CdCl2 in R-3m, sheet, 5 layers
functional: HSE06@PBE
electron affinity χ: 3.97 eV

RuSrBa2O6 in R-3, no. 148, point defect N(O), substitution level 1/24
functional: hybrid DFT (HSE06)
remark: not the ground state
net μ_spin per cell: 7 Bohr magnetons
maximum atom-resolved spin moment: 1.224 Bohr magnetons

PtMoTa2 in P4/mmm, no. 123
functional: PBEsol+DMFT
highest long-lived on-site d-electron moment in the paramagnetic (PM) phase: 0.058 Bohr magnetons
instantaneous d-shell moment (maximum over sites): 1.665 Bohr magnetons
mass enhancement m*/m: 1.011

Zr4N3 in P-1, no. 2, point defect Ti(Zr) (5-fold site), substitution level 1/16
functional: WC
remark: doubtful: it includes the strain energy of another functional's geometry
energy of substitution: 0.34 eV